Calculated properties

cubic scandium oxide, (Mg_{Sc}–H_{i}) defect complex, charge 0, on the Sc site with 6 O at 2.08 to 2.16 Å, atom: O with 1 H at 1.02 Å, 1 Mg at 2.19 Å, 3 Sc at 2.21 to 2.36 Å and 1 O at 2.55 Å, 1.0 Å from the defect
functional: r2SCAN ΔSCF
remark: such values missed their lab check
ΔEB(O 1s) relative to the perfect crystal: 1.75 eV
O 1s BE shift due to initial-state effects, relative to the perfect lattice: 1.08 eV
final-state relaxation contribution to the O 1s BE shift from the perfect-lattice value: 0.67 eV